Calculated properties

rearranged form of amorphous InGaZnO4 with OH, recoil ejection of Ga(OH) from the surface, recoil group: whole Ga(OH), direction: outward normal, Ga-O bonds to surface: 3, depth of group's Ga below highest atom: 2.48 Å, cell: 1.16 nm², temperature: 0 K by r2SCAN molecular dynamics (remark: not checked against measurements; may be off, as the trajectory didn't conserve energy well; a learned potential made the glass) -> estimated outward kinetic energy E_k retained by GaO(OH) after ejection by a recoil of 16.61 eV 0.50 eV